DFT results

| Formula | Case | Method | Remark | Isotropic ²⁹Si hyperfine coupling a [MHz] | Axial ²⁹Si hyperfine coupling b (A∥ = a + 2b) [MHz] |
|---|---|---|---|---|---|
| diamond cubic Si | complex formed by an interstitial hydrogen atom and substitutional germanium ($\mathrm{H_{i}}$–$\mathrm{Ge_{Si}}$), charge 0, spin 1/2, about C3v symmetry, nucleus: Si with 1 H at 1.58 Å and 3 Si at 2.32 Å, 3.29 Å from the atom with the most spin | r2SCAN on HSE06 geometries | this charge is never the stable one; probably depends on the cell's size; the isotropic part lacks core polarization | -91.4 | -18.9 |